First-principles data

a free-standing (01-11) film of 6 cation layers cut from hexagonal (P-3m1) La2O3, indexed on a 3.9 × 3.9 × 6.1 Å cell, 2×1 cell, with 3 NH3 taken up on each face per 55 Å² cell by r2SCAN+rVV10 (remark: not checked against measurements) -> diagonal component of the surface stress tensor along the 7.86 Å cell edge (tension positive) 1.85 N/m, surface stress τ transverse to the 7.86 Å unit-cell edge (τ > 0 tensile) 0.84 N/m, magnitude of the shear component of the surface stress along the 7.86 Å axis 0.12 N/m